Formula & Space group & Case & Theory & Remark & Result \\
\hline
the gas-phase dissociation SnCl3(OAc)⁺ (rearranged) → SnCl2(OAc)⁺ + Cl & - & - & ωB97M-V//ωB97X-D3(BJ) & not checked against measurements & energy change on dissociation at 0 K 0.87 eV \\
an O vacancy near the interface of amorphous HfO2 on amorphous In2O3 & - & 0.7 Å into the amorphous HfO2 from interface 2, at a site bonded to 2 Hf + 2 In & hybrid DFT (HSE06) & one site in one model & net magnetic moment (spin only) in charge state +2 0.00 μ_B; closest Hf···In approach across the vacancy at charge state +2 3.55 Å \\
H on S's site in free-standing monolayer 1T-SnS2 & - & - & rev-vdW-DF2 & - & ground-state charge for electron chemical potential at midgap 1 e \\
Ir & Fm-3m & Al-N pair (Al on Ir's site and interstitial N), 108-site supercell & DFT (r2SCAN) & not checked against measurements; the interaction reaches far, so further shells and periodic images may matter & binding energy (most stable structure identified, positive for attraction and negative for repulsion) 0.527 eV \\
a-Ga-Zn-O (cation ratio Ga:Zn = 2:1) & - & Ga atom (bonded to 5 O at 1.83 to 2.07 Å), non-defective cell, melt-quench realization 2 & HSE06 on r2SCAN geometries & such values missed their lab check; a learned potential made the glass & C_Q(⁷¹Ga) 9.5 MHz \\
Si44O66 model of amorphous SiOₓ with x = 1.5 & - & reaction Si-O + H2O → Si-OH + H-O of one molecule with one Si-O bond, representative scissile bond of 1.63 Å, attacked Si center 4-fold coordinated by O, departing O 2-fold by Si with a bond angle of 156° & r2SCAN on r2SCAN+rVV10 geometries & the same calculation in r2SCAN+rVV10 missed its lab check on reaction energies; the glass is a bond-switching model & energy change on reaction, starting from the free gas and the gas-free glass (negative when favoured) 0.60 eV \\
monoclinic ZrO2 & P21/c & Cl on O's site next to interstitial O, charge -1, on the O site with 3 Zr at 2.05 to 2.16 Å & DFT (r2SCAN) & - & Bader effective charge of an individual O atom at a distance of 1.4 Å from the defect center -1.29 e; Bader effective charge of an individual Zr atom at a distance of 2.0 Å from the defect center 2.62 e; Bader effective charge of an individual Zr atom at a distance of 2.1 Å from the defect center 2.64 e; Bader effective charge of an individual Zr atom at a distance of 2.5 Å from the defect center 2.60 e; Bader effective charge of an individual O atom at a distance of 2.5 Å from the defect center -1.36 e; Bader effective charge of an individual O atom at a distance of 2.6 Å from the defect center -1.31 e \\
single Co atom adsorbed on Mo(110) with 1/4 of the top-layer Mo atoms replaced by Co & - & - & DFT (PBEsol) & the added element's arrangement is assumed & nearest-neighbour distance to Mo at the saddle point for the most facile hop 2.23 Å; adatom height at the transition state of the easiest hop, relative to the clean surface's outermost atom 1.72 Å; QTAIM (Bader) charge at the saddle point of the lowest-barrier hop -0.29 e; abs(m_s) of the adatom from Hirshfeld partitioning, saddle point of the lowest-barrier hop 0.92 μ_B \\
gas-phase reaction Ge(OEt)4 + H2S → Ge(OEt)3(SH) + EtOH & - & - & r2SCAN-D4//PBE0-D3(BJ) & not checked against measurements; the barrier from the reactants' complex may be much higher & enthalpy of activation, ΔH‡, at T = 298 K for a single step, with separated reactants as the zero of enthalpy 53.3 kJ/mol \\
ion-pair production in the gas phase (e + InFBr → InF⁺ + Br⁻ + e) & - & - & B2GP-PLYP-D3(BJ)//ωB97X-D3(BJ) & not checked against measurements & thermochemical threshold at 0 K 8.04 eV \\
OsAl & Pm-3m & H trapped at a vacancy of Os, H next to 1 Os and 4 Al & DFT (r2SCAN) & - & lowest of the three local vibrational mode energies of H (host atoms fixed) 85 meV; intermediate ħω of the three localized H modes in a rigid host lattice 85 meV; energy of the highest of the three local vibrational modes of H in a frozen host lattice 231 meV \\
bare Cu(111) slab & - & reaction C6H6 → C6H5* + H* (by C-H scission), 0.88 nm² of surface per supercell & optB88-vdW//r2SCAN+rVV10 & r2SCAN+rVV10 missed its lab check on barriers & E_a from the adsorbed state 1.81 eV; TS energy relative to separated reactants 1.18 eV \\